Simulation summary

PBEsol on HSE06 geometries predicts that a defect pair of an yttrium substitutional on hafnium and a scandium substitutional on hafnium in HZO [#7] (polar orthorhombic phase, Hf and Zr in alternate (001) planes, charge -1, spin 1/2, about C1 symmetry, nucleus: Zr with 7 O at 2.04 to 2.24 Å, 2.14 Å from the atom with the most spin) (remark: this charge is never the stable one; the isotropic part is numerically unsure by about 3 MHz; the isotropic part lacks core polarization) has an isotropic ⁹¹Zr hyperfine coupling a of 4.96 MHz.

PBEsol on HSE06 geometries predicts that a defect pair of a fluorine substitutional on oxygen and a carbon substitutional on oxygen in monoclinic zirconia [#14] (charge 0, spin 1/2, on the O site with 4 Zr at a mean 2.21 Å and the O site with 3 Zr at a mean 2.09 Å, about C1 symmetry, nucleus: Zr with 6 O at 2.08 to 2.26 Å and 1 C at 2.27 Å, 2.27 Å from the atom with the most spin) (remark: this charge is never the stable one; the isotropic part is numerically unsure by about 3 MHz; the isotropic part lacks core polarization) has an isotropic ⁹¹Zr hyperfine coupling a of -32.2 MHz.

HSE predicts that Y on Zr's site next to a vacancy of O in ZrSiO4 [I41/amd] (charge 0, spin 1/2, about Cs symmetry, nucleus: Zr with 7 O at 2.08 to 2.25 Å, 3.14 Å from the atom with the most spin) (remark: this charge is never the stable one; the isotropic part is numerically unsure by about 3 MHz; the isotropic part lacks core polarization) has an isotropic ⁹¹Zr hyperfine coupling a of 4.58 MHz.

DD-PBE0 on HSE06 geometries predicts that Y on Hf's site next to Zr on Hf's site in monoclinic HfO2 [P21/c] (charge +1, spin 1, about C1 symmetry, nucleus: Zr with 7 O at 2.00 to 2.27 Å, part of the defect, 3.65 Å from the atom with the most spin) (remark: the isotropic part is numerically unsure by about 3 MHz; the isotropic part lacks core polarization) has an isotropic ⁹¹Zr hyperfine coupling a of 0.33 MHz.

DD-PBE0 on HSE06 geometries gives a defect pair of a zirconium substitutional on aluminum and a lanthanum substitutional on aluminum in corundum (alumina) (charge -1, spin 1, about C1 symmetry, nucleus: Zr with 6 O at 2.08 to 2.24 Å, part of the defect and with the most spin) (remark: hardly checked against measurements for such a metal; much of the isotropic part may be the PAW potential's error; the isotropic part is numerically unsure by about 3 MHz; the orbital term is left out, and may be large; the isotropic part lacks core polarization) an isotropic ⁹¹Zr hyperfine coupling a of 75.6 MHz.

HSE gives Ca on Ga's site next to Zr on Ga's site in β-Ga2O3 [C2/m] (charge +1, spin 1/2, on the Ga site with 6 O at a mean 2.00 Å and the Ga site with 6 O at a mean 2.00 Å, about C1 symmetry, nucleus: Zr with 6 O at 1.96 to 2.18 Å, part of the defect, 5.15 Å from the atom with the most spin) (remark: the isotropic part is numerically unsure by about 3 MHz; the isotropic part lacks core polarization) an isotropic ⁹¹Zr hyperfine coupling a of 0.03 MHz.

PBEsol on HSE06 geometries predicts that a defect pair of a copper interstitial and a zirconium substitutional on silicon in alpha-quartz silica [#154] (charge +2, spin 1/2, about C1 symmetry, nucleus: Zr with 4 O at 1.88 to 2.06 Å, part of the defect, 3.0 Å from the atom with the most spin) (remark: hardly checked against measurements for such a metal; the isotropic part is numerically unsure by about 3 MHz; the isotropic part lacks core polarization) has an isotropic ⁹¹Zr hyperfine coupling a of 5.53 MHz.